{"compound": "RbKCdO2", "space_group": "I4mm", "system": "(110) facet, 5.6 Å slab", "method": "HSE06", "IP [eV]": 4.7}
{"compound": "PbBiO2F", "space_group": "P21/m", "system": "(010) surface, 7.7 Å film", "method": "HISS", "IP [eV]": 6.0}
{"compound": "Ga2SeS", "space_group": "R3m", "system": "two-dimensional crystal, 2-layer", "method": "r2SCAN", "remark": "doubtful", "IP [eV]": 5.7}
{"compound": "AgZn2GaO4", "space_group": "I-42m", "system": "(100) facet, 12.0 Å slab", "method": "PBEsol", "IP [eV]": 6.8}